Simulation summary

gaseous V(O)H3, name: trihydridooxovanadium
functional: CCSD(T)//ωB97X-D3(BJ)
remark: not checked against measurements
VEA: 1.64 eV
AEA: 2.21 eV
vertical detachment energy of the anion: 2.45 eV

gaseous [Cd(OiPr)2]2
functional: PBE0-D3(BJ)
shortest Cd-O bond length (center to ligand): 2.005 Å
longest center-to-ligand Cd-O distance: 2.156 Å
IAO atomic charge at the Cd centre: 1.44 e
Bader charge of the central Cd atom: 1.24 e
distance between the two central atoms: 3.331 Å

amorphous HfO<sub>2</sub> film surface with an areal OH density of 6.7/nm², reaction O-H* + Ru(EtCp)2 → O-Ru(EtCp)* + EtCpH (Ru(EtCp)2 = bis(ethylcyclopentadienyl)ruthenium) at a full inhibitor layer of ethanol (bound by EtOH + OH* → C2H5O* + H2O; 5.9 per nm²), less one molecule per cell,, 1.19 nm² cell, gas at 10 Pa
functional: transition-state theory on rev-vdW-DF2//r2SCAN+rVV10
remark: not checked against measurements; an unconfirmed saddle; one patch of a glass that a learned potential made; with estimated vibrations
activation energy for reaction out of the adsorbed state from the Arrhenius equation at 250 °C: 2.62 eV
log10 of the rate constant from the adsorbed state in s⁻¹ at 250 °C: -12.7
lg of the reactive collision probability at the surface at 250 °C: -25.3

ZrO<sub>2</sub>:Sr (Pca2₁, 3.12% cation-site substitution, 1.56% of O sites vacant for charge balance), (001) film at +2% biaxial strain, one quasi-random Zr31SrO63 cell, uniform polarization reversal through the tetragonal structure
functional: r2SCAN+rVV10
remark: the tetragonal structure is no minimum here, so the path may pass by others
V/N<sub>cation</sub> at the transition state: 35.19 Å3
calculated band gap E<sub>g</sub> (at the transition state): 4.14 eV

t-phase Hf<sub>0.5</sub>Zr<sub>0.5</sub>O<sub>2</sub> (P42/nmc) with 3.12% Be (cation-site basis) and 1.56% compensating O vacancies (O-site basis), stress-free, one quasi-random Zr16Hf15BeO63 cell
functional: HSE06
remark: not checked against measurements; the tetragonal cell is distorted, and is tetragonal only on average
shortest lattice parameter of the pseudocubic cell: 5.071 Å
b<sub>pc</sub> (a<sub>pc</sub> ≤ b<sub>pc</sub> ≤ c<sub>pc</sub>): 5.073 Å
largest of the three pseudocubic cell lengths: 5.200 Å

Rh [Fm-3m], (111) surface, 15.4 Å slab, relaxed in the 1×1 cell, cut between atomic planes 2.19 Å apart, for the outermost Rh atom
functional: r2SCAN
outward relaxation relative to the bulk-terminated position: -0.06 Å
in-plane displacement from the bulk position: 0.00 Å
Bader charge: -0.05 e
minimum Rh-Rh distance: 2.645 Å

elemental silicon-I, Ga<sub>Si</sub>-Cu<sub>i</sub>, charge 0, atom: Ga with 4 Si at 2.33 to 2.45 Å and 1 Cu at 2.39 Å, part of the defect
functional: PBEsol ΔSCF on r2SCAN geometries
remark: such values missed their lab check, which had only other elements; one k-point can split like atoms by about 0.3 eV
Ga 2p binding energy minus that of gallium substituting for silicon in charge state -1: 0.59 eV

a-InGaO (In:Ga = 2:1), O atom (neighbours Ga at 1.97 Å (which has 5 O), In at 2.09 Å (6 O), In at 2.10 Å (5 O); 3.15 Å from the defect) at an O vacancy (charge +1; the missing O was bonded to 3 In; nearest metals In at 1.9 Å, In at 2.1 Å, In at 2.3 Å, In at 3.4 Å and In at 3.4 Å)
functional: LAK on r2SCAN geometries
remark: not checked against measurements; a learned potential made the glass; this form is never the stable one in HSE06
isotropic component of the ¹⁷O hyperfine tensor: -57.2 MHz
smallest-magnitude principal component of the oxygen-17 hyperfine interaction: -44.5 MHz
intermediate-magnitude principal value of the ¹⁷O hyperfine tensor: -44.9 MHz
¹⁷O hyperfine principal value (largest in magnitude): -82.2 MHz

pyrrolidine adsorbed on bare Cu(111), coverage 1.14 per nm², intact
functional: r2SCAN+rVV10
min. d(N–Cu), adsorbate N to surface Cu: 2.12 Å
maximum adsorption-induced C–N bond length change: 0.020 Å
largest Δd(C-C) on adsorption: -0.018 Å

initially clean Ge(100)-p(2×2) with buckled dimers after adsorption of 7.8 Br atoms per nm², reaction 1/2 Br2(g) → Br(surface), 1.28 nm² cell
functional: RPBE//r2SCAN+rVV10
remark: r2SCAN+rVV10 missed its lab check on metals; a rebuilt layer, which a real surface needn't reach
avg. reaction energy, zero to current coverage: -1.15 eV
incremental reaction energy, averaged from 6.2 per nm² up to this coverage: -0.05 eV

Nb<sub>3</sub>Be<sub>2</sub> [P4/mbm]
functional: PBEsol
remark: not checked against measurements
product of bulk resistivity and electron mean free path for current along a, with constant mean free path: 10.7 ×10⁻¹⁶ Ω m²
ρλ along the c axis at constant λ: 7.31 ×10⁻¹⁶ Ω m²
direction-averaged ρ₀λ product (constant mean free path approximation): 9.27 ×10⁻¹⁶ Ω m²

gaseous GeMeI3, name: triiodo(methyl)germane
functional: B2GP-PLYP-D3(BJ)//ωB97X-D3(BJ)
remark: not checked against measurements; probably a little low, as the bonds to iodine come out too short
VEA: 0.83 eV
vertical detachment energy of the anion: 2.66 eV